Mg2TaN3 in C2/c, electrons by HSE06+SOC => thermoelectric power at 600 K and a carrier density of 1e+18 cm⁻³ -593 μV K⁻¹, thermoelectric power at 600 K and a carrier density of 1e+19 cm⁻³ -396 μV K⁻¹, thermoelectric power at 600 K and a carrier density of 1e+20 cm⁻³ -206 μV K⁻¹, thermoelectric power at 600 K and a carrier density of 1e+21 cm⁻³ -68 μV K⁻¹
SrBON in P21/c, at 600 kelvin by r²SCAN => 50% quantile of the κL-weighted phonon frequency distribution 55 cm-1, 90% quantile of the κL-weighted phonon frequency distribution 166 cm-1
cobalt vanadium oxide (Co3V2O8) in Cmc21, at 300 kelvin by r2SCAN+U => third-order force as a percentage of the second-order force for classical thermal displacements 16, four-phonon percentage of the total scattering rate of heat-carrying phonons 4, coherences' conductivity κC as a percentage of total lattice thermal conductivity 7
layered perovskite Sr2Nb2O7 in Cmc21, mobile electrons by r2SCAN+SOC => thermoelectric power at 300 K and a carrier density of 1e+18 cm⁻³ -542 μV K⁻¹, thermoelectric power at 300 K and a carrier density of 1e+19 cm⁻³ -345 μV K⁻¹, thermoelectric power at 300 K and a carrier density of 1e+20 cm⁻³ -161 μV K⁻¹, thermoelectric power at 300 K and a carrier density of 1e+21 cm⁻³ -65 μV K⁻¹
Ca2GeSiN4 in I-4 by r²SCAN => pressure coefficient of the highest-frequency mode 5.2 cm-1/GPa, Grüneisen parameter γi of the highest-wavenumber mode 0.75, γ_min for phonon modes with ω ≥ 50 cm-1 -0.18, bulk modulus (K) 124 GPa
Ru-1212 (Sr2GdCu2RuO8) in P4/mbm by r²SCAN => average phonon frequency of the Sr atoms 118 cm-1, average phonon frequency of the Gd atoms 128 cm-1, average phonon frequency of the Cu atoms 230 cm-1, average phonon frequency of the Ru atoms 249 cm-1, average phonon frequency of the O atoms 379 cm-1
Ag2CdSiSeS3 in Cm by r²SCAN => cv at 298 K 0.341 J/g·K
calcium osmium oxide (Ca2OsO6) in P42/mnm by r²SCAN => highest lattice vibrational frequency 847 cm-1, average phonon frequency 362 cm-1, Debye temperature from the mean lattice vibrational frequency 694 K, widest gap in the phonon density of states 69 cm-1, vibrational zero-point energy 67.2 meV/atom, cv at 298 K 0.465 J/g·K